DFT results

r²SCAN predicts that the Ca2AlTiSi2O9F (110) surface in P1, No. 1 (outermost layer 2 O, subsurface 2 O and Ca2AlTiSi2OF) has an average surface formation energy of 0.93 J/m², a position of filled surface states above the valence band edge of 0.93 eV and a mean surface stress (f_xx + f_yy)/2 (tension positive) of 2.1 N/m. r²SCAN+rVV10 predicts that copper(II) hexafluoroantimonate in P-1, No. 2 has an E_exf per unit area of 18.5 meV/Å², an E_exfol/atom of 29 meV atom⁻¹ and a monolayer ionization energy of 9.36 eV. r²SCAN gives the (10-1) surface of Cs2RbCo(CN)6 in P21/c (ending in N (out of CN2) over CN (out of CN2) and N, from the bulk band edges) an EA of 2.69 eV. r²SCAN gives a vacancy of O next to a vacancy of O in α-quartz SiO2 in P3221 (remark: v_O–v_O(+2) may not be converged) an association energy (> 0 is attractive) for (v_O-v_O)²⁺ formed from v_O⁰ + v_O²⁺ of 0.93 eV. HSE06 predicts that the Rb4Fe2O5 (11-1) surface in C2/c, No. 15 (outermost layer RbO, subsurface Rb, from the bulk band edges) has an ionisation energy of 3.81 eV. r²SCAN+rVV10 with HSE06 band edges predicts that a Cd-on-Cu antisite (Cd_Cu) in Cu2CdGeTe4 in I-42m, No. 121 has a transition level ε(+/0) measured from the VBM of 0.67 eV and a transition level ε(+/0) measured down from the CBM of 0.02 eV. HSE06 predicts that Sn on Sb's site in half-Heusler ScNiSb in F-43m has a transition level ε(0/-) measured from the VBM of 0.02 eV and a transition level ε(0/-) measured down from the CBM of 0.37 eV. r²SCAN predicts that a randomly mixed alloy of Zr2Co0.75Ir0.25 in I4/mcm, No. 140 has an alloy formation energy relative to the end members of 0.0 meV atom⁻¹, an alloy interaction parameter of -0.001 eV per shared site, a net spin moment m_s of 0.00 Bohr magnetons per atom, a density ρ of 7.97 g/cc and a departure of the cell volume from Vegard's law (positive if larger) of 0.2 %. HSE06 predicts that the SnGeO3 (210) surface in P21/c, No. 14 (outermost layer 2 O, subsurface Sn2Ge2, from the bulk band edges) has an ionisation energy of 5.95 eV. r²SCAN gives the Cu2ZnSiTe2Se2 (110) surface in C2, No. 5 (outermost layer half a plane of Zn, subsurface Se, from the bulk band edges) an EA of 4.45 eV. HSE06 predicts that interstitial H (H_i) in GeTa2O6 in Cc, No. 9 has a transition level ε(+/-) measured from the VBM of 2.72 eV and a transition level ε(+/-) measured down from the CBM of 0.58 eV. r²SCAN gives the YbIrIn5 (001) surface in P4/mmm, No. 123 (outermost layer half a plane of Ir, subsurface 2 In) a scalar surface stress ½ Tr f (positive if tensile) of -1.1 N/m.